Computed values

Compound; Symmetry; Theory; D(E) averaged from about 0.2 eV below to about 0.2 eV above EF [states/eV per atom]
trigonal Au2Zn3; P-3m1; PBEsol+D3(BJ); 0.309